Compound & Symmetry & System & Functional & D(E) averaged from about 0.4 eV below to about 0.4 eV above E$_F$ [states/eV per atom] & Spin polarization around the Fermi energy [%] & Highest spin magnetic moment among all atomic sites [Bohr magnetons] \\
\hline
MnAg$_7$As$_4$ & P$\bar{4}$2m, No. 111 & at a pressure of 1 GPa & DFT-PBE & 0.333 & 22.35 & 3.162 \\